{"formula": "ordered In0.5Al0.25Ga0.25As0.75Sb0.25", "sg": "Pmm2, orthorhombic", "xc": "PW91", "remark": "doubtful: it includes the strain energy of another functional's geometry", "energy of mixing from In2Ga2As3Sb and In2Al2As3Sb in the Pmm2 structure [meV/atom]": -6.391}